Simulation summary

HSE06 predicts that a neutral Sn-on-Si antisite defect (site 2 of 4) in ordered Sn0.25Si0.25Ge0.5 (space group #8) (simulation box of 32 atoms) has a mean outward NN displacement Δr around the defect of 0.156 Å and a greatest distance moved by any host atom of 0.215 Å.
r²SCAN gives a neutral As monovacancy (next to 1 Ga and 3 In) in ordered In0.5Ga0.5As (space group #121) (simulation box of 32 atoms) a mean outward NN displacement Δr around the defect of -0.191 Å and a greatest distance moved by any host atom of 0.709 Å.
PBEsol predicts that a neutral La monovacancy in Pt3MnLa2As4 (space group #115) (simulation box of 30 atoms) (remark: not the ground state) has a mean outward NN displacement Δr around the defect of -0.010 Å and a greatest distance moved by any host atom of 0.087 Å.
PBEsol gives a neutral U monovacancy in GaPdU (space group #157) (simulation box of 27 atoms) a mean outward NN displacement Δr around the defect of -0.027 Å and a greatest distance moved by any host atom of 0.137 Å.
r²SCAN gives a neutral Co monovacancy in AlCoRu (space group #216) (simulation box of 24 atoms) a mean outward NN displacement Δr around the defect of -0.051 Å and a greatest distance moved by any host atom of 0.051 Å.
r²SCAN predicts that a neutral C monovacancy in ordered Ta2CSi0.5Ge0.5 (space group #187) (simulation box of 32 atoms) has a mean outward NN displacement Δr around the defect of -0.010 Å and a greatest distance moved by any host atom of 0.049 Å.
r²SCAN predicts that a neutral Pd-on-In antisite in PdCu4In (space group F-43m) (24-atom cell) has a mean outward NN displacement Δr around the defect of -0.021 Å and a greatest distance moved by any host atom of 0.034 Å.
r²SCAN predicts that a neutral As-on-In antisite defect (site 2 of 3) in ordered In0.375Al0.625P0.125As0.875 (space group #6) (simulation box of 32 atoms) has a mean outward NN displacement Δr around the defect of 0.003 Å and a greatest distance moved by any host atom of 0.026 Å.